Simulation summary

According to r2SCAN+rVV10, the (001) surface of Cd2In6Sn2AsP9 (P2) has a surface energy of 0.93 J/m².